At the DFT (r2SCAN) level, the (10-11) surface plane of Al2Cr3Ti [P-3m1] shows a surface energy of 1.95 J/m².

At the r2SCAN+rVV10 level, the (101) surface plane of As2Se2S [C2/m] shows a surface energy of 0.24 J/m².